DFT results

Ta2W2S7Te (P3m1), Bi_{S} defect (site 5 of 7), 1 out of 21 by r2SCAN+D3(BJ)-ATM+SOC => density of states within about 0.4 eV of the Fermi level 0.304 states/eV per atom
Co5Cu7 (Cmmm) by DFT (PBEsol) => density of states within about 0.4 eV of the Fermi level 0.900 states/eV per atom, spin polarisation near the Fermi level -60.86 %, largest spin moment on one atom 1.632 μB
TaNb2N3 (Imm2), C_{N} defect (site 4 of 4), 1 out of 12 by DFT (PBEsol) => density of states within about 0.4 eV of the Fermi level 0.245 states/eV per atom
Hf3TaSe8, Vac_{Se}^{0} defect (site 4 of 4) in a sheet, periodic cell with 36 atoms by HSE06 hybrid DFT => density of states within about 0.4 eV of the Fermi level 0.190 states/eV per atom
TiNbWAl (F-43m), W_{Ti}^{0} defect, periodic cell with 32 atoms by r2SCAN-L => density of states within about 0.4 eV of the Fermi level 0.784 states/eV per atom
Sc3CoCu2 (Cmmm), W_{Sc} defect (8-fold site), 16.7% W doping by r2SCAN meta-GGA => density of states within about 0.4 eV of the Fermi level 0.658 states/eV per atom, spin polarisation near the Fermi level 3.81 %, net spin moment of the cell 1.565 μB, largest spin moment on one atom 1.253 μB
Cr8BC3 (P422) by DFT (PBEsol) => density of states within about 0.4 eV of the Fermi level 0.869 states/eV per atom, energy of mixing from Cr2B and Cr2C in the I4/mcm structure 2.553 meV/atom
FeAg3F7 (Cm), Pd substituting for Ag (7-fold site), 1 in 9 by r2SCAN meta-GGA => density of states within about 0.4 eV of the Fermi level 0.298 states/eV per atom, spin polarisation near the Fermi level 49.21 %, net spin moment of the cell 11 μB, largest spin moment on one atom 4.108 μB
iron disilicide (FeSi2) (P4/mmm), In_{Si} defect, 1 out of 16 by DFT (PBEsol) => density of states within about 0.4 eV of the Fermi level 0.369 states/eV per atom
TiAgCuAl (P4mm) by HSE06 hybrid DFT => density of states within about 0.4 eV of the Fermi level 0.444 states/eV per atom
ScCrO4 (Cmcm) by AM05 => density of states within about 0.4 eV of the Fermi level 0.403 states/eV per atom, spin polarisation near the Fermi level 90.03 %, largest spin moment on one atom 0.826 μB
SrPt2As2 (P21/c) by HSE06 hybrid DFT => density of states within about 0.4 eV of the Fermi level 0.378 states/eV per atom
Ca2NiZn7 (P-4m2), Vac_{Ca}^{0} defect, periodic cell with 30 atoms by HSE06 hybrid DFT => density of states within about 0.4 eV of the Fermi level 0.359 states/eV per atom
SrRh2Sn2 (P4/nmm), Vac_{Sr}^{0} defect, periodic cell with 30 atoms by HSE06 hybrid DFT => density of states within about 0.4 eV of the Fermi level 0.406 states/eV per atom
La5Ag2Sb (I4/mcm) by r2SCAN+D3(BJ)+SOC => density of states within about 0.4 eV of the Fermi level 1.189 states/eV per atom
BaRhPtIn2 (P4/nmm), neutral Ba vacancy, 30-atom cell by DFT-LDA => density of states within about 0.4 eV of the Fermi level 0.489 states/eV per atom